DFT results

With r2SCAN + SOC, we obtain for alumotantite (aluminum tantalate) a valence spin splitting of 0.00 meV, a valence spin splitting coefficient α of 0.00 eV Å, a conduction spin splitting of 0.00 meV and a conduction spin splitting coefficient α of 0.00 eV Å.

Calculations on LiAgTc2O8 (space group P-3m1) with DFT-r2SCAN yield a r2SCAN gap without the coupling of 2.44 eV.

With DFT-r2SCAN, we obtain for Li2Cu3(SeO3)2(SeO4)2 (space group C2/c) an electron effective mass of 30.00 m_e.

With DFT-HSE06, we obtain for Eu2GdOsO6 (space group R-3) a computed least direct gap of 0.37 eV.

With r2SCAN+rVV10 shifted to the HSE06 gap, we obtain for C15H19ClO3 (space group P-1) a refractive index at 589 nm (at 28° from b) of 1.54, a refractive index at 589 nm (at 38° from c) of 1.71 and a refractive index at 589 nm (at 51° from a) of 1.80.

With DFT-r2SCAN, we obtain for LiMnNiGe (space group F-43m) an absorption of a small sphere in water (400 to 700 nm) of 12 μm²/μm³ and an absorption of a small sphere in water (700 to 1350 nm) of 11 μm²/μm³.

Calculations on MgCuAs (space group Pnma) with DFT-r2SCAN yield a mean Bader charge (Mg) of 1.65 e, a mean Bader charge (Cu) of -0.03 e and a mean Bader charge (As) of -1.62 e.

Calculations on NdPt₂Ge₂ (space group P4/nmm) with DFT-r2SCAN yield a wavelength (dip in reflectance) of 500 nm and a reflectance (dip in reflectance) of 36 %.

Calculations on Sr₂AlO₄ (space group I4/mmm) with DFT-HSE06 yield a computed band gap of 0.0 eV.

Calculations on NZP-type CsHf₂(PO₄)₃ with DFT-r2SCAN yield a distance to the next valence band of 0.00 eV.

With DFT-r2SCAN, we obtain for Cu₂MgO₄ (space group I4₁/a) a gap slope with pressure of 9.0 meV/GPa, a computed gap slope with log volume of -1.29 eV, a computed least direct gap slope with log volume of -1.92 eV and a hydrostatic bulk modulus of 144 GPa.

Calculations on Ac₃ONSe₂ (space group C2/m) with r2SCAN+rVV10 yield a field gradient Vzz (O) of -1.28 ×10²¹ V/m², a field gradient's asymmetry (O) of 0.38, a quadrupole coupling size (O) of 0.793 MHz, a highest NQR line (O) of 0.232 MHz, a field gradient Vzz (N) of -1.01 ×10²¹ V/m² and a field gradient's asymmetry (N) of 0.14.